| formula | symmetry | system | functional | result |
|---|---|---|---|---|
| CoNi2Cu4 | R-3m | (0001) surface | r2SCAN | meta-GGA (r2SCAN) adsorption energy for *H -0.31 eV; meta-GGA (r2SCAN) adsorption energy for *S -1.21 eV; r2SCAN adsorption energy of H relative to that of S 0.91 eV |
| Fe7 Gd8 O24 | P-1 | - | r2SCAN | net magnetic moment μ 0.77 μB/atom |
| Hf2Zr4AgHg | Pmmm | (211) surface | r2SCAN+rVV10 | work function φ 3.74 eV |
| Mo1 Pt4 W1 | Pmmm | - | r2SCAN | net magnetic moment μ 0.00 μB/atom |